rMS-RPBEl predicts that HfVSe2S2 (P3m1) (4/4 superlattice) has a D(E) averaged from about 0.4 eV below to about 0.4 eV above EF of 0.387 states/eV per atom, a spin polarization near the Fermi level of 76.38 % and a largest on-site spin moment of 1.417 Bohr magnetons.